Calculated properties

| Formula | Symmetry | Case | Functional | Remark | ⁶⁹Ga principal hyperfine coupling constant (smallest in magnitude) [MHz] | Intermediate-magnitude principal value of the ⁶⁹Ga hyperfine tensor [MHz] | ⁶⁹Ga principal hyperfine coupling constant (largest in magnitude) [MHz] |
|---|---|---|---|---|---|---|---|
| wurtzite GaN | P63mc | vacancy of Ga next to a vacancy of N, charge +3, spin 3/2, about Cs symmetry, nucleus: Ga with 4 N at 1.94 to 1.95 Å, 3.51 Å from the atom with the most spin, mean of 2 alike | HSE | a state with opposed spins is lower; the ground state is unsure; the isotropic part lacks core polarization | -2.65 | -3.17 | -3.32 |
| beta-gallium oxide | #12 | C-for-O substitution (CO), charge +1, spin 1/2, on the O site with 3 Ga at a mean 1.87 Å, about Cs symmetry, nucleus: Ga with 5 O at 1.91 to 2.10 Å and 1 C at 2.27 Å, 2.27 Å from the atom with the most spin | HSE | this charge is never the stable one; the isotropic part lacks core polarization | 188 | 192 | 279 |